## amorphous HfO₂ film surface with an areal OH density of 6.7/nm², reaction [C2H5O]* + Hf(NEtMe)4 → NEtMe* + [C2H5O]Hf(NEtMe)3 (Hf(NEtMe)4 = tetrakis(ethylmethylamido)hafnium) at a full inhibitor layer of ethanol (bound by EtOH + OH* → C2H5O* + H2O; 5.9 per nm²), 1.19 nm² cell, gas at 10 Pa
transition-state theory on optB88-vdW//r2SCAN+rVV10 results
remark: not checked against measurements; crowded by its periodic images; from a constrained structure, not a true saddle; one patch of a glass that a learned potential made; with estimated vibrations
Arrhenius activation energy of the reaction from the adsorbed state (250 °C): 2.96 eV
log10 of the rate constant of the reaction from the adsorbed state in s⁻¹ (250 °C): -19.1